| compound | space group | system | method | remark | calculated maximum gap around the Fermi energy [eV] | experiment |
|---|---|---|---|---|---|---|
| tetragonal WO3 | P4/ncc, tetragonal | Mg_{W} defect, 1-in-8 replacement | HSE06 | doubtful: the cells may differ in a second way, such as a distortion that only some of them made, so their differences needn't come from the stated change | 1.112 | undoped WO3 (P21/c): band gap = 2.8 eV (approximate) |